First-principles data

Q: What does HSE06 hybrid DFT give for the (11-20) surface plane of hafnium niobium vanadium nitride HfNb2VN4 (P3m1, trigonal) (4.4 Å thin film)?
A: The electron work function is 3.90 eV.

Q: What does DFT (PBEsol) give for the (110) Hf3SiN surface (Cmcm, orthorhombic) (9.6 Å thin film)?
A: The electron work function is 3.69 eV.